Calculations on Mg3CdO4 (P3m1) with DFT (PBEsol) (remark: without LO-TO splitting) yield a highest phonon wavenumber at q = 0 (without LO–TO splitting) of 640 cm-1.
With DFT (PBEsol), we obtain for ScAg4Al (F-43m) (at the lattice parameters of ScCu4Al) (remark: without LO-TO splitting) a highest phonon wavenumber at q = 0 (without LO–TO splitting) of 507 cm-1.
Calculations on Rb2NaZnF6 (I4/mmm) (at the lattice parameters of K2NaZnF6) with r2SCAN meta-GGA (remark: without LO-TO splitting) yield a highest phonon wavenumber at q = 0 (without LO–TO splitting) of 485 cm-1.
Calculations on Ta3Nb5Au2 (Amm2) (at 8 GPa) with r2SCAN meta-GGA (remark: without LO-TO splitting) yield a highest phonon wavenumber at q = 0 (without LO–TO splitting) of 235 cm-1.
With DFT (PBEsol), we obtain for LiNaAl2S4 (I-4) (on the lattice of LiAgAl2S4) (remark: without LO-TO splitting) a highest phonon wavenumber at q = 0 (without LO–TO splitting) of 461 cm-1.
With DFT (PBEsol), we obtain for BaSr2O3 (Immm) (remark: without LO-TO splitting) a highest phonon wavenumber at q = 0 (without LO–TO splitting) of 488 cm-1.
Calculations on HgSbS3 (Cmc21) (on the lattice of InSbS3) with r2SCAN+D3(BJ) (remark: doubtful: differences from other cells or methods may come from unequal k-meshes, smearings or other settings; without LO-TO splitting) yield a highest phonon wavenumber at q = 0 (without LO–TO splitting) of 347 cm-1.
With DFT (PBEsol), we obtain for AgPbSeF (P4/nmm) (-1% isotropic strain within the (001) plane) (remark: without LO-TO splitting) a highest phonon wavenumber at q = 0 (without LO–TO splitting) of 250 cm-1.
Calculations on SrZrN2 (R-3m) with PET-OMAD-S (machine-learned potential) (remark: without LO-TO splitting) yield a highest phonon wavenumber at q = 0 (without LO–TO splitting) of 589 cm-1.
With r2SCAN+rVV10, we obtain for NbMo2Se2Te4 (P3m1) (remark: without LO-TO splitting) a highest phonon wavenumber at q = 0 (without LO–TO splitting) of 293 cm-1.
With DFT (PBEsol), we obtain for CsRbHOCl (P1) (+1.5% isotropic strain within the (001) plane) (remark: without LO-TO splitting) a highest phonon wavenumber at q = 0 (without LO–TO splitting) of 3653 cm-1.
Calculations on InAlGe2 (P4/mmm) (at the lattice parameters of InAlSn2) with r2SCAN meta-GGA (remark: without LO-TO splitting) yield a highest phonon wavenumber at q = 0 (without LO–TO splitting) of 187 cm-1.